4H-SiC, Cd atom occupying a Si lattice site, 4H polytype, charge -1, spin 1/2, on the hexagonal site of Si, about C1 symmetry, nucleus: Si with 4 C at 1.84 to 1.89 Å, 1.84 Å from the atom with the most spin, mean of 2 alike | PBEsol on HSE06 geometries | spin density integrated over the atom's Voronoi cell: 0.006 electrons
zinc-blende SiGe in F-43m, no. 216, Pd atom occupying a Si lattice site, an ordered alloy, charge +1, spin 1/2, about C3v symmetry, nucleus: Ge with 3 Si at 2.39 to 2.42 Å and 1 Pd at 2.45 Å, 4.06 Å from the atom with the most spin, mean of 3 alike | DFT-HSE06 (remark: sensitive to the k-mesh) | spin density integrated over the atom's Voronoi cell: 0.036 electrons | s contribution to the site's PAW-sphere spin magnetisation: 0.001 electrons | p contribution to the site's PAW-sphere spin magnetisation: 0.013 electrons | d-orbital spin population in the atom's PAW sphere: 0.003 electrons
wurtzite AlN in P63mc, no. 186, Si-vacancy pair (Si(Al)–V(N)), charge -3, spin 1/2, about Cs symmetry, nucleus: Al with 4 N at 1.83 to 2.03 Å, 2.77 Å from the atom with the most spin | DD-PBE0 on HSE06 geometries | spin density integrated over the atom's Voronoi cell: -0.002 electrons
cubic diamond (C), Mg-Si pair (Mg(C)–Si(C)), charge +1, spin 1/2, about Cs symmetry, nucleus: Si with 3 C at 1.82 Å and 1 Mg at 2.23 Å, part of the defect, 2.38 Å from the atom with the most spin | DFT-HSE06 (remark: probably depends on the cell's size) | spin density integrated over the atom's Voronoi cell: -0.004 electrons | s contribution to the site's PAW-sphere spin magnetisation: -0.005 electrons | p contribution to the site's PAW-sphere spin magnetisation: -0.014 electrons | d-orbital spin population in the atom's PAW sphere: 0.021 electrons